compound & space group & system & functional & electron affinity (EA) [eV] \\
\hline
antifluorite Na$_2$Se & #225 & (110) slab, thickness t = 19.3 Å & HSE06@PBE & 2.43 \\